First-principles data

Within r2SCAN+U, a random alloy of CaV0.5Ti0.5O3 [Pnma] is found to have a mean absolute spin magnetic moment within V atomic spheres of 0.76 μ_B.